First-principles data

Q: What does r²SCAN give for tetragonal NiZn8 [I4/mmm]?
A: The mean Ni Bader volume is 13.2 Å3 and the mean Zn Bader volume is 13.3 Å3.

Task: estimate the r2SCAN+U+rVV10 result for monoclinic Cr2MoO8 [Cm].
Answer: cell volume per atom 13.2 Å^3/atom

Task: estimate the r²SCAN result for CsPbPO4 [Pnma].
Answer: main component V_zz of the EFG tensor at P -1.37 ×10²¹ V/m² and (V_xx − V_yy)/V_zz at the P site 0.42

Task: estimate the r²SCAN result for V3C2 [R-3c].
Answer: main component V_zz of the EFG tensor at V 4.62 ×10²¹ V/m², (V_xx − V_yy)/V_zz at the V site 0.87, unsigned quadrupole coupling constant (QCC) of V 5.81 MHz, maximum vanadium nuclear quadrupole resonance (NQR) frequency 1.14 MHz, main component V_zz of the EFG tensor at C 0.46 ×10²¹ V/m² and (V_xx − V_yy)/V_zz at the C site 0.00

Task: estimate the r²SCAN result for rhombohedral Mg6PtAu [R-3m].
Answer: interband ε_2 at 0.5 eV 47, interband ε_2 at 0.75 eV 25, interband ε_2 at 1 eV 14, interband ε_2 at 1.25 eV 6.7, interband ε_2 at 1.5 eV 7.3 and interband ε_2 at 2 eV 26

Q: What does r²SCAN give for monoclinic K2CAsPO7 [P21/m]?
A: The first-neighbor distance r(C–O) is 1.23 Å, the first-neighbor distance r(P–O) is 1.49 Å, the first-neighbor distance r(As–O) is 1.82 Å and the first-neighbor distance r(K–O) is 2.62 Å.

Q: What does r2SCAN+rVV10 give for rhombohedral Na2PbGeCl6 [R3]?
A: The calculated minimum vertical gap between the valence and conduction bands is 3.69 eV and the calculated electronic band gap E_g with SOC included is 3.02 eV.

Q: What does r2SCAN+rVV10 give for tetragonal Cs2PbBr2F2 [I4/mmm]?
A: The E(VB) − E(VB−1) is 0.80 eV.

Q: What does r2SCAN+rVV10 give for GdPSeS3 [P21/m]?
A: The largest sphere-integrated spin magnetic moment is 6.98 μ_B.

Q: What does HSE give for rhombohedral Li2MgPd4Si [R-3m]?
A: The calculated band gap E_g is 0.00 eV.

Task: estimate the r2SCAN+rVV10 result for FrCuCrTe3 [P21/m].
Answer: Cu 3d projected DOS at the Fermi level (states/eV per Cu atom) 0.22, Cr 3d projected DOS at the Fermi level (states/eV per Cr atom) 0.17, Te 5s projected DOS at the Fermi level (states/eV per Te atom) 0.006 and Te 5p projected DOS at the Fermi level (states/eV per Te atom) 0.35

Q: What does r²SCAN give for V3Pt5 [P4/mmm]?
A: The cell volume per atom is 14.4 Å^3/atom.

Q: What does r²SCAN give for tetragonal Hf2Fe2Ir2ZnAl [P-4m2]?
A: The largest sphere-integrated spin magnetic moment is 2.34 μ_B and the min E(other magnetic orders) − min E(altermagnetic orders) is -14 meV per magnetic atom.

Q: What does r2SCAN+rVV10 shifted to the HSE06 gap give for C15H18O3 [C2]?
A: The refractive index n (λ → ∞) is 1.72, the optical permittivity ε_opt is 2.97, the n(589 nm) is 1.76, the long-wavelength refractive-index anisotropy is 0.319, the birefringence at 589 nm is 0.381 and the Abbe no. is 23.

Q: What does r2SCAN+rVV10 give for orthorhombic Ga4Te3 [Pnnm]?
A: The shear modulus G is 25.7 GPa, the elastic modulus is 61.8 GPa, the Poisson coefficient is 0.20, the ρ_calc is 5.95 g/cc, the bulk modulus B is 32.3 GPa and the universal anisotropy factor A_U is 1.4.

Q: What does r²SCAN give for orthorhombic Ca3Ga8 [Immm]?
A: The ⟨q_Bader⟩(Ca) is 1.40 e and the ⟨q_Bader⟩(Ga) is -0.53 e.

Q: What does r²SCAN give for monoclinic Rb3(SeO4)2 [C2]?
A: The cell volume per atom is 18.1 Å^3/atom.

Q: What does r²SCAN give for orthorhombic TaFeP [Pnma]?
A: The main component V_zz of the EFG tensor at P is 1.28 ×10²¹ V/m² and the (V_xx − V_yy)/V_zz at the P site is 0.71.

Q: What does r²SCAN give for La3AuO6 [P2/m]?
A: The elastic tensor component C44 is 16.9 GPa, the elastic tensor component C55 is 71.7 GPa, the elastic tensor component C66 is 51.6 GPa, the elastic tensor component C15 is -12.7 GPa, the elastic tensor component C25 is -11.7 GPa and the elastic tensor component C35 is -30.8 GPa.

Task: estimate the r²SCAN result for SrGaTeO6 [P-31c].
Answer: mean Sr Bader volume 17.6 Å3, mean Ga Bader volume 7.0 Å3, mean Te Bader volume 8.4 Å3 and mean O Bader volume 15.3 Å3

Q: What does r²SCAN give for tetragonal TcPt3 [I4/mmm]?
A: The cell volume per atom is 15.0 Å^3/atom.

Q: What does r²SCAN give for rhombohedral Hf2Ni3Sn2 [R3m]?
A: The intensity reflection coefficient at 450 nm is 45 %, the intensity reflection coefficient at 550 nm is 46 %, the intensity reflection coefficient at 633 nm is 47 % and the intensity reflection coefficient at 650 nm is 47 %.

Task: estimate the r2SCAN+rVV10 result for tetragonal La2AsSe [I41/amd].
Answer: La 5d projected DOS at the Fermi level (states/eV per La atom) 0.56, La 4f projected DOS at the Fermi level (states/eV per La atom) 0.11, As 4s projected DOS at the Fermi level (states/eV per As atom) 0.002, As 4p projected DOS at the Fermi level (states/eV per As atom) 0.080 and Se 4p projected DOS at the Fermi level (states/eV per Se atom) 0.046

Q: What does r²SCAN give for tetragonal EuGdMg2 [P4/mmm]?
A: The Gd 4f PDOS per atom integrated over occupied states is 7.0 and the Gd 4f-band center vs. E_F (occupied states) is -5.77 eV.

Task: estimate the r²SCAN result for ZrCuGeAs [P4/nmm].
Answer: unsigned quadrupole coupling constant (QCC) of Cu 7.17 MHz, maximum copper nuclear quadrupole resonance (NQR) frequency 3.58 MHz, main component V_zz of the EFG tensor at Ge -14.7 ×10²¹ V/m², (V_xx − V_yy)/V_zz at the Ge site 0.00, unsigned quadrupole coupling constant (QCC) of Ge 69.8 MHz and maximum germanium nuclear quadrupole resonance (NQR) frequency 11.6 MHz

Q: What does r²SCAN give for tetragonal Sr2Au3Sn4Bi [P-4m2]?
A: The ρλ along the worst axis is 76.6 ×10⁻¹⁶ Ω m².

Task: estimate the r²SCAN result for tetragonal ThPt2Si2 [P4/nmm].
Answer: absorption cross section per unit volume of a small sphere in water from 400 to 700 nm 14 μm²/μm³ and absorption cross section per unit volume of a small sphere in water from 700 to 1350 nm 7.0 μm²/μm³

Q: What does r²SCAN give for tetragonal CrRh5Ir2 [I4/mmm]?
A: The m(Cr) is 2.67 μ_B and the m(Ir) is -0.12 μ_B.

Task: estimate the r2SCAN+U result for orthorhombic Gd3MoO7 [P212121].
Answer: m_e* (DOS) 7.5 mₑ, N_C (300 K) 5.2e+20 per cm³, energy distance to the next-lowest conduction band with the same spin orientation 0.00 eV, hole effective mass m_h* 5.3 mₑ, m_h* (DOS) 7.6 mₑ and N_V (300 K) 5.3e+20 per cm³

Task: estimate the r²SCAN result for triclinic Hf2ON2 [P1].
Answer: shear modulus G 108 GPa, elastic modulus 279 GPa, Poisson coefficient 0.29, ρ_calc 10.5 g/cc, bulk modulus B 225 GPa and universal anisotropy factor A_U 0.03

Q: What does r2SCAN+rVV10 give for monoclinic LaSb2 [P21/c]?
A: The free-carrier plasma frequency is 0.34 eV, the √⟨v_F²⟩ is 2.30 ×10⁵ m/s, the plasma frequency along the direction where it is lowest is 0.29 eV, the ω_p,max is 0.38 eV and the resistivity–mean free path product along the best axis is 944 ×10⁻¹⁶ Ω m².

Q: What does r2SCAN+rVV10 give for Mg3PoSe2 [Cc]?
A: The first-neighbor distance r(Mg–Se) is 2.57 Å and the first-neighbor distance r(Mg–Po) is 2.82 Å.